{"formula": "ionizing collision of an electron with a free SO₂F₂ molecule producing SOF₂ + O⁺ + 2e", "xc": "ωB97M-V//ωB97X-D3(BJ)", "remark": "not checked against measurements", "0 K thermochemical threshold energy [eV]": 17.88}
{"formula": "the gas-phase dissociative electron attachment e⁻ + AlH2(nPr) → AlH(nPr) + H⁻", "xc": "PBE0-D3(BJ)//ωB97X-D3(BJ)", "remark": "not checked against measurements", "0 K thermochemical threshold energy [eV]": 2.79}
{"formula": "gas-phase electron-impact dissociative ionization e + W(CF₃)Cl₅ → WCl₅⁺ + CF₃ + 2e", "xc": "PBE0-D3(BJ)//ωB97X-D3(BJ)", "remark": "not checked against measurements", "0 K thermochemical threshold energy [eV]": 9.34}
{"formula": "gas-phase dissociative ionization e⁻ + Hf(OiPr)2 → Hf(OiPr) + OiPr⁺ (rearranged) + 2 e⁻", "xc": "ωB97M-V//ωB97X-D3(BJ)", "remark": "not checked against measurements", "0 K thermochemical threshold energy [eV]": 10.78}